| formula | case | functional | remark | C_Q (e²qQ/h) of ⁷¹Ga [MHz] | EFG tensor asymmetry |
|---|---|---|---|---|---|
| amorphous InGaZnO₄ with a low mass density of 4.75 g cm⁻³ | Ga atom (neighbours O at 1.79, 1.82, 1.82 and 1.92 Å; nearest metal Zn at 2.94 Å; 2.55 Å from the defect) at interstitial H (charge +1; as a hydroxyl; nearest metals Ga at 2.6 Å, In at 2.8 Å, Ga at 2.9 Å, Zn at 3.0 Å and Zn at 3.4 Å) | HSE06 on r2SCAN geometries | such values missed their lab check; a learned potential made the glass | 25.8 | 0.19 |